Calculated properties

With HSE, we obtain for the (0001) dilanthanum triselenide surface (space group R-3c, No. 167) (13.0 Å slab) a specific surface energy of 0.26 J/m2. Calculations on the (010) Cd3Zn2S3Te2 surface (space group Cm, No. 8) (4.2 Å slab) with vdW-DF2 (remark: doubtful: it includes the strain energy of another functional's geometry) yield a specific surface energy of 0.26 J/m2. Calculations on the (001) Rb2ZrCl2I4 surface (space group C2/m, No. 12) (19.2 Å slab) with r²SCAN yield a specific surface energy of 0.06 J/m2. Calculations on the (101) Mg5Au3 surface (space group I4/mcm, No. 140) (11.9 Å slab) with HSE (remark: doubtful: it includes the strain energy of another functional's geometry) yield a specific surface energy of 0.95 J/m2. Calculations on the (11-20) B4PAsSb2 surface (space group R3m, No. 160) (7.0 Å slab) with GGA-PBEsol yield a specific surface energy of 1.32 J/m2. With MEAM (force field), we obtain for the (110) Pd4Cu surface (space group I4/mmm, No. 139) (7.7 Å slab) a specific surface energy of 1.69 J/m2. With r²SCAN, we obtain for the (010) surface of InAlSe2 (space group P-1) (5.0 Å film) a specific surface energy of 0.16 J/m2. With GGA-PBEsol, we obtain for the (101) surface of BeAg2I4 (space group I-42m) (5.6 Å film) a specific surface energy of 0.11 J/m2. Calculations on the (110) surface of CoNi2B (space group Cmcm) (12.9 Å film) with MACE-MPA-0 (machine-learned potential) yield a specific surface energy of 2.69 J/m2. With r²SCAN, we obtain for the (10-10) Sc3RhIn3Sn2 surface (space group P-62m, No. 189) (6.3 Å slab) a specific surface energy of 0.86 J/m2. With PET-OMat-S (machine-learned potential), we obtain for the (10-11) W4Ni9 surface (space group R-3m, No. 166) (11.8 Å slab) a specific surface energy of 2.59 J/m2. With GGA-PBEsol, we obtain for the (110) MoAl4 surface (space group I4/m, No. 87) (9.3 Å slab) a specific surface energy of 1.75 J/m2. Calculations on the (001) FeAlGe surface (space group P4/nmm, No. 129) (16.4 Å slab) with HSE (remark: doubtful: it includes the strain energy of another functional's geometry) yield a specific surface energy of 1.48 J/m2. Calculations on the (110) surface of VN (space group I41md) (7.5 Å film) with r2SCAN+rVV10 yield a specific surface energy of 3.67 J/m2. With HSE, we obtain for the (11-20) ZrFeSb surface (space group P6_3mc, No. 186) (4.3 Å slab) (remark: doubtful: it includes the strain energy of another functional's geometry) a specific surface energy of 1.01 J/m2. With OFR2, we obtain for the (001) Pd3AuSn surface (space group C2/c, No. 15) (9.2 Å slab) (remark: doubtful: it includes the strain energy of another functional's geometry) a specific surface energy of 1.17 J/m2. Calculations on the (010) Ag2Cu7Al3 surface (space group Imm2, No. 44) (5.5 Å slab) with HISS (remark: doubtful: it includes the strain energy of another functional's geometry) yield a specific surface energy of 1.65 J/m2. Calculations on the (10-10) CrIr5 surface (space group P-62m, No. 189) (16.2 Å slab) with SevenNet-l3i5 (machine-learned potential) yield a specific surface energy of 3.15 J/m2. Calculations on the (101) surface of AuAl (space group I4/mcm) (10.5 Å film) with r²SCAN yield a specific surface energy of 1.12 J/m2. Calculations on the (010) surface of SnGe3Se3Te (space group Cm) (8.1 Å film) with r²SCAN yield a specific surface energy of 0.25 J/m2. With r²SCAN, we obtain for the (11-20) CoCuSnBi surface (space group P3m1, No. 156) (6.1 Å slab) a specific surface energy of 1.05 J/m2. Calculations on the (10-10) NbCo surface (space group P6_3/mmc, No. 194) (12.9 Å slab) with GGA-PBEsol yield a specific surface energy of 2.93 J/m2. With MACE-MPA-0 (machine-learned potential), we obtain for the (0001) surface of Ti2Pd2Sn (space group R-3m) (9.5 Å film) a specific surface energy of 1.40 J/m2. Calculations on the (100) BaIr2Sn2 surface (space group I4/mmm, No. 139) (8.9 Å slab) with BEEF-vdW (remark: doubtful: it includes the strain energy of another functional's geometry) yield a specific surface energy of 0.80 J/m2. With GGA-PBEsol, we obtain for the (100) Na2AgCl3 surface (space group Immm, No. 71) (7.9 Å slab) a specific surface energy of 0.34 J/m2. With optB88-vdW, we obtain for the (010) W2Si3Ge surface (space group Amm2, No. 38) (6.9 Å slab) (remark: doubtful: it includes the strain energy of another functional's geometry) a specific surface energy of 2.11 J/m2. Calculations on the (001) surface of TiSnS4 (space group P21/c) (12.2 Å film) with GGA-PBEsol yield a specific surface energy of -0.15 J/m2. With HSE, we obtain for the (101) surface of Sc3Pt2In (space group P4/mmm) (6.3 Å film) (remark: doubtful: it includes the strain energy of another functional's geometry) a specific surface energy of 1.52 J/m2. With GGA-PBEsol, we obtain for the (110) surface of Pd4AuZn5 (space group P4/mmm) (4.1 Å film) a specific surface energy of 1.47 J/m2. Calculations on the (100) cobalt phosphosulphide surface (space group Pca2_1, No. 29) (5.3 Å slab) with HSE12s (remark: doubtful: it includes the strain energy of another functional's geometry) yield a specific surface energy of 1.66 J/m2. With optB86b-vdW, we obtain for the (110) SrSnS2 surface (space group Pmn2_1, No. 31) (11.7 Å slab) (remark: doubtful: it includes the strain energy of another functional's geometry) a specific surface energy of 0.89 J/m2. Calculations on the (100) surface of GeSiC (space group I-4m2) (6.6 Å film) with GGA-PBEsol yield a specific surface energy of 1.36 J/m2.